Computed values

r²SCAN+U+rVV10 predicts that trigonal Mn3SBr7 (P3) has a dNN(Mn–S) of 2.39 Å and a dNN(Mn–Br) of 2.46 Å.

r²SCAN+rVV10 predicts that monoclinic La6AuTe5 (C2/m) has a dNN(La–Au) of 3.07 Å and a dNN(La–Te) of 3.22 Å.

r²SCAN+rVV10 predicts that SrPbTe2 (R-3m) has a dNN(Pb–Te) of 3.27 Å and a dNN(Sr–Te) of 3.32 Å.

r²SCAN+rVV10 predicts that tetragonal Ba2AgAu3Bi4 (P-4m2) has a dNN(Au–Bi) of 2.77 Å, a dNN(Ag–Bi) of 2.90 Å and a dNN(Ba–Ag) of 3.74 Å.

r2SCAN predicts that Ca2Rh4PtSb3 (P-4m2) has a dNN(Rh–Sb) of 2.52 Å, a dNN(Rh–Pt) of 2.62 Å and a dNN(Ca–Rh) of 3.25 Å.

r2SCAN gives monoclinic AgGa11Sn (C2/m) a dNN(Ag–Ga) of 2.59 Å, a smallest gallium–gallium separation d_min of 2.59 Å and a dNN(Ga–Sn) of 2.91 Å.

r²SCAN+rVV10 gives La5Y3P8 (R-3m) a dNN(Y–P) of 2.90 Å and a dNN(La–P) of 2.96 Å.

r2SCAN gives Mn3Zn2N (P4132) a dNN(Mn–N) of 2.05 Å and a smallest zinc–zinc separation d_min of 2.44 Å.

r2SCAN gives monoclinic ZnPH (Cc) a dNN(P–H) of 1.42 Å and a dNN(Zn–H) of 2.28 Å.

r²SCAN+rVV10 predicts that monoclinic Ca6AsP2I3 (C2/m) has a dNN(Ca–P) of 2.85 Å, a dNN(Ca–As) of 2.89 Å and a dNN(Ca–I) of 3.34 Å.

r2SCAN predicts that Pt3GaB (R32) has a dNN(Pt–B) of 2.16 Å and a dNN(Pt–Ga) of 2.49 Å.

r2SCAN gives tetragonal Sr2Pt4AgIn3 (P-4m2) a dNN(Pt–In) of 2.66 Å, a dNN(Pt–Ag) of 2.78 Å and a dNN(Sr–Pt) of 3.26 Å.

r2SCAN gives Fr2TcF6 (P-3m1) a dNN(Tc–F) of 1.95 Å and a dNN(Fr–F) of 3.24 Å.

r2SCAN gives MnZn2Ge (P4/mmm) a dNN(Mn–Ge) of 2.69 Å and a smallest zinc–zinc separation d_min of 2.69 Å.

r2SCAN predicts that CaCuGe2O6 (C2/c) has a dNN(Ge–O) of 1.72 Å, a dNN(Cu–O) of 1.94 Å and a dNN(Ca–O) of 2.34 Å.

r2SCAN predicts that rhombohedral Mn4GaGe3 (R3) has a dNN(Mn–Ge) of 2.49 Å and a dNN(Mn–Ga) of 2.55 Å.

r2SCAN gives monoclinic CuAg8 (C2/m) a dNN(Cu–Ag) of 2.74 Å and a smallest silver–silver separation d_min of 2.81 Å.

r2SCAN predicts that tetragonal SrMgAuSn2 (I-4m2) has a dNN(Au–Sn) of 2.83 Å, a dNN(Mg–Sn) of 2.83 Å and a dNN(Sr–Sn) of 3.56 Å.

r²SCAN+rVV10 predicts that trigonal RbSrLaBr6 (P-31c) has a dNN(La–Br) of 2.95 Å, a dNN(Sr–Br) of 3.04 Å and a dNN(Rb–Br) of 3.39 Å.

r2SCAN gives Li3Co2H9 (P63/mmc) a dNN(Co–H) of 1.48 Å and a dNN(Li–H) of 2.12 Å.

r²SCAN+rVV10 predicts that monoclinic TlHgInCl2 (P2_1/m) has a dNN(In–Cl) of 2.87 Å, a dNN(Tl–Cl) of 3.00 Å and a dNN(Hg–In) of 3.21 Å.

r2SCAN gives CeMg5Ru2 (P42/ncm) a dNN(Ce–Ru) of 2.26 Å and a dNN(Mg–Ru) of 2.76 Å.

r2SCAN predicts that Ti6AuZn (Pm-3) has a smallest titanium–titanium separation d_min of 2.53 Å, a dNN(Ti–Au) of 2.83 Å and a dNN(Ti–Zn) of 2.83 Å.

r2SCAN gives tetragonal La12YMg3 (P4/mmm) a smallest lanthanum–lanthanum separation d_min of 3.62 Å, a dNN(La–Mg) of 3.64 Å and a dNN(La–Y) of 3.67 Å.

r²SCAN+rVV10 predicts that KOsBr6 (C2/c) has a dNN(Os–Br) of 2.46 Å and a dNN(K–Br) of 3.32 Å.

r²SCAN+U+rVV10 predicts that triclinic C9H10CoO9 (P-1) has a dNN(H–O) of 0.98 Å, a dNN(H–C) of 1.08 Å, a dNN(C–O) of 1.22 Å, a smallest carbon–carbon separation d_min of 1.39 Å and a dNN(Co–O) of 2.05 Å.

r2SCAN gives SrTiF6 (R-3m) a dNN(Ti–F) of 1.87 Å and a dNN(Sr–F) of 2.65 Å.

r2SCAN predicts that Ni2In-type europium dihydride has a dNN(Eu–H) of 2.30 Å.

r²SCAN+rVV10 gives monoclinic Na3PaSn2Te6 (C2/m) a dNN(Pa–Te) of 3.01 Å, a dNN(Sn–Te) of 3.14 Å and a dNN(Na–Te) of 3.20 Å.

r2SCAN predicts that orthorhombic Pd2Pt5Sn (Pbam) has a dNN(Pd–Sn) of 2.76 Å, a smallest platinum–platinum separation d_min of 2.78 Å and a dNN(Pt–Sn) of 2.78 Å.

r2SCAN predicts that monoclinic TlAgBe2F6 (C2/c) has a dNN(Be–F) of 1.52 Å, a dNN(Ag–F) of 2.25 Å and a dNN(Tl–F) of 2.76 Å.

r²SCAN+rVV10 gives orthorhombic C3H5N3O8 (Cmc2_1) a dNN(C–H) of 1.09 Å and a dNN(O–N) of 1.20 Å.